1. YTaO4 (P21), (100) face, 5.1 Å thick film: PBEsol surface energy 1.17 J/m²
2. CSi3 (P3m1), (11-20) surface, 8.4 Å film: PBE ionization potential 4.63 eV
3. CsBaI3 (Pnma), (001) surface, 10.1 Å film: WC ionization potential 5.34 eV
4. In2AlGaO6 (Pm): HSE06+D3(BJ)-ATM (remark: doubtful: it includes the strain energy of another functional's geometry) energy of mixing from InAlO3 and InGaO3 in the R3m structure 0.184 meV/atom
5. PdNi2 (P-3m1), neutral O at an interstitial site (O_i), 27-atom host supercell: PBE largest shift of a host atom 0.270 Å
6. diamond-cubic Ge (Fd-3m), neutral Ge vacancy, 54-atom cell, from the pure elements: PW91 (remark: doubtful: it includes the strain energy of another functional's geometry) formation energy 1.54 eV [observed: Ge (Fd-3m): vacancy formation energy = 2.01 eV]
7. Hf2TiN3 (I4/mmm), (001) face, 6.7 Å thick film: PBE work function 2.23 eV
8. half-Heusler LiCdAs (F-43m), (110) face, 8.9 Å thick film: PBEsol+D3(BJ) (remark: doubtful: it includes the strain energy of another functional's geometry) surface energy 0.83 J/m²
9. BiSbS3 (R3m), sheet, 2 layers: r2SCAN+rVV10 (remark: doubtful) ionization potential 5.91 eV
10. CaCdF4 (P4/mmm), (101) face, 6.4 Å thick film: PBE0@PBE ionization potential 10.14 eV
11. HfTi2VO8 (P2): PBEsol calculated band gap 0.00 eV
12. SnSi2GeO8 (P1), neutral O vacancy (site 2 of 8), 24-atom cell, from the pure elements: r2SCAN+D3(BJ) (remark: doubtful: it includes the strain energy of another functional's geometry) formation energy 3.89 eV